Simulation summary

Calculations on Ag solute atom at the [001] symmetric tilt Σ5 (310) grain boundary in face-centred cubic Rh (optimal segregation site, A = 0.91 nm² per solute atom) with r2SCAN yield a smallest Ag-Rh spacing around the Ag solute of 2.71 Å, a Bader charge on the Ag solute atom of 0.12 e and an Ag solute Voronoi volume of 17.0 Å3.